First-principles data

Within harmonic transition-state theory on rev-vdW-DF2, the reaction (CH3)2NNH2* → N(CH3)2* + NH2* on Rh(111) precovered with 1.3 hfac per nm² (1.57 nm² cell, hfac: hexafluoroacetylacetonate) (remark: this method missed its lab check on clean surfaces' barriers; may be too fast, as any rise to the separated fragments isn't counted) is found to have a log10 of the forward rate constant in s⁻¹ (200 °C) of 8.7, a log10 of the forward rate constant in s⁻¹ (300 °C) of 9.7 and a log10 of the forward rate constant in s⁻¹ (400 °C) of 10.4.
the reaction Ru(acac)2(CO)2* + O* → Ru(CH3C(O)CHC(CH2)O)(acac)(CO)2* + OH* on Ru(10-11) (acac: acetylacetonate) was studied in harmonic transition-state theory on RPBE//rev-vdW-DF2, where its log10 of the forward rate constant in s⁻¹ (200 °C, per site at unit coverages) equals 1.3, its log10 of the forward rate constant in s⁻¹ (300 °C, per site at unit coverages) equals 3.3, its log10 of the forward rate constant in s⁻¹ (400 °C, per site at unit coverages) equals 4.8 and its log10 of the backward rate constant in s⁻¹ (300 °C, per site at unit coverages) equals -4.4.
the surface step Ir(CH2CHCH2)3* + O* → Ir(CH2CHCH2)2* + CH2CH(CH2)O* on an Ir(211) slab carrying 7.7 preadsorbed O atoms per nm² (supercell area of 1.82 nm²) was studied in harmonic transition-state theory on optB88-vdW//rev-vdW-DF2 (remark: the same calculation in rev-vdW-DF2 missed its lab check on clean surfaces' barriers; the barrier may be too low, as DFT didn't follow the whole path; DFT didn't follow the whole path; may be too fast, as any rise to the separated fragments isn't counted), where its log10 of the forward rate constant in s⁻¹ (200 °C, per site at unit coverages) equals -17.4, its log10 of the forward rate constant in s⁻¹ (300 °C, per site at unit coverages) equals -12.0 and its log10 of the forward rate constant in s⁻¹ (400 °C, per site at unit coverages) equals -8.2.